Calculated properties

Calculations on sulvanite-type VCu3Te4 with r2SCAN+rVV10 yield a B0 of 37 GPa. Calculations on Fe3CrNb2 (#194) with DFT-r2SCAN yield a B0 of 173 GPa. With DFT-r2SCAN, we obtain for V3Sc2Si4 (#92) a B0 of 146 GPa. Calculations on PdNi2Sb (#59) with DFT-r2SCAN yield a B0 of 175 GPa. With DFT-r2SCAN, we obtain for In4IrY5 (#123) a B0 of 70 GPa. With DFT-r2SCAN, we obtain for InPt3Sc4 (#123) a B0 of 126 GPa. With DFT-r2SCAN, we obtain for NdHO (P4/nmm) a B0 of 113 GPa. With r2SCAN+U, we obtain for CoCuBaF6 (#5) a B0 of 62 GPa. Calculations on RbPd2Te3 (R-3m) with r2SCAN+rVV10 yield a B0 of 26 GPa. Calculations on Mg8Sb (#139) with DFT-r2SCAN yield a B0 of 42 GPa. With DFT-r2SCAN, we obtain for Al3Hf4C6 (#194) a B0 of 217 GPa. Calculations on Ru3Mn2V (#123) with DFT-r2SCAN yield a B0 of 220 GPa. Calculations on CaSn2O5 (P-1) with DFT-r2SCAN yield a B0 of 148 GPa. With DFT-r2SCAN, we obtain for RhPt2Ge4 (C2/m) a B0 of 142 GPa. Calculations on AuVZr2N (#123) with DFT-r2SCAN yield a B0 of 175 GPa. With DFT-r2SCAN, we obtain for CdBa (#221) a B0 of 22 GPa. Calculations on C26H20N4O18Tb2 (#2) with r2SCAN+rVV10 yield a B0 of 24 GPa. With DFT-r2SCAN, we obtain for Ga3Co3Ge (#166) a B0 of 163 GPa. Calculations on In5Ir2La4 (#10) with DFT-r2SCAN yield a B0 of 62 GPa. With DFT-r2SCAN, we obtain for Ni5CoAs (#123) a B0 of 190 GPa. Calculations on Ba3P4O13 (#2) with DFT-r2SCAN yield a B0 of 52 GPa. With DFT-r2SCAN, we obtain for Ir3RhFe4 (#47) a B0 of 247 GPa. With DFT-r2SCAN, we obtain for Au2Pt (#164) a B0 of 191 GPa. Calculations on BiHSe2O6 (#36) with r2SCAN+rVV10 yield a B0 of 14 GPa.